First-principles data

| compound | symmetry | system | method | remark | m_e* [m₀] |
|---|---|---|---|---|---|
| B3Ca2N6NaSr2 | Fmmm, No. 69 | - | LMBJ | - | 0.47 |
| InN4Sc3 | Imm2, No. 44 | on the lattice of GaSc3N4 | GAM | - | 0.66 |
| C18H10F3NO6S4 | P-1, No. 2 | at 3 GPa | optPBE-vdW | doubtful | 6.05 |
| Pb2ZnWO6 | Fm-3m | - | r2SCAN | - | 1.41 |
| C4H15B11Br6Sn | P-1, No. 2 | - | PBEsol+D3 | - | 1.04 |
| Al4InNSb4 | I-4, No. 82 | at 1 GPa | BLYP+D3 | doubtful: the gap is so narrow that the bands may be inverted | 0.06 |
| GaAlAs2 | P3m1 | on the lattice of GaAlP2 | r2SCAN+SOC | - | 0.28 |
| Cd2GeTe4 | I-42m, No. 121 | - | r2SCAN | - | 0.75 |
| LaInSeTe | R3m | - | PBEsol | - | 0.71 |
| Al2Li2S6Si | Cc, No. 9 | on the lattice of Li2Ga2SiS6 | r2SCAN+SOC | - | 0.42 |
| Hf2S10Sn3 | P-3m1, No. 164 | - | r2SCAN+D3(BJ) | - | 0.54 |
| C12H4N2Se2 | P-1, No. 2 | - | r2SCAN+rVV10 | - | 1.64 |
| C18H16N2O4 | P-1, No. 2 | at 4.5 GPa | r2SCAN+D3(BJ) | doubtful: two programs disagree under rVV10 | 2.37 |
| Br2Cl4K2Mn | I4/mmm, No. 139 | +2.4% uniaxial strain along [001] | r2SCAN | - | 0.68 |
| C9H9NO2 | P-1, No. 2 | +1.2% biaxial strain in the (001) plane | rVV10 | - | 1.45 |
| S2W | P-6m2, No. 187 | -0.75% biaxial strain in the (0001) plane | rev-vdW-DF2 | - | 0.53 |
| AlO3Si | P-31m, No. 162 | +1.5% biaxial strain in the (0001) plane | vdW-DF2 | - | 0.46 |
| C28H22O2S4 | P21/c | at 2 GPa | LDA | - | 1.80 |
| Cd2Mg3S6Zn | P-4m2, No. 115 | - | HSEsol | - | 0.22 |
| C14H4S12 | P-1, No. 2 | +2.4% biaxial strain in the (010) plane | LDA | - | 2.44 |
| Na3LuCl6 | R-3 | - | TASK | doubtful | 5.85 |
| defect chalcopyrite CdAl2Se4 | I-4 | -0.8% biaxial strain in the (001) plane | LDA | - | 0.18 |
| HfS5SeSn2 | Cm, No. 8 | - | rev-vdW-DF2 | - | 1.00 |
| RbCNS | Pbcm | on the lattice of KCNS | LDA | doubtful | 1.18 |
| C7Si5Ti2 | R3m, No. 160 | - | PBEsol | - | 0.52 |
| C2H4O2SSe | Pc, No. 7 | at 4.5 GPa | LDA | - | 0.82 |
| MgPb5Se6 | R32, No. 155 | - | r2SCAN | - | 0.66 |
| BaSr2CaS4 | Cmmm | -3% biaxial strain in the (001) plane | MS0 | doubtful | 0.44 |
| YNbO4 | I41/amd | - | r2SCAN | - | 1.03 |
| GeHf3N8Si2 | Cm, No. 8 | at 10 GPa | r2SCAN | - | 0.27 |
| BiBr6Cs2Na | Fm-3m, No. 225 | - | WC | - | 0.41 |
| CaCu2GeSe4 | I-4, No. 82 | - | optB88-vdW | - | 0.12 |